Crystal  Case  Theory  Remark  Result
Sn transport along the (101̄1)/[12̄10] symmetric tilt grain boundary in hexagonal close-packed Ru  -  DFT-r2SCAN  this method missed its lab check  substitutional Sn energy relative to the most stable Sn site there 0.00 eV; relative energy of the substitutional Sn–vacancy pair on Ru sites, referenced to the most stable Sn state there 1.24 eV
Sn diffusion along the coincidence interface between Mo (110) and the Ti-terminated (111) face of TiN  periodic interface cell with 14:13 surface cells, 0.8° between the lattices, TiN strain 0.2% × -2.7%  DFT-PBEsol  the same calculation in r2SCAN missed its lab check; an idealized interface  substitutional Sn energy relative to the most stable Sn site there 0.00 eV; relative energy of the substitutional Sn–vacancy pair on Mo sites, referenced to the most stable Sn state there 2.12 eV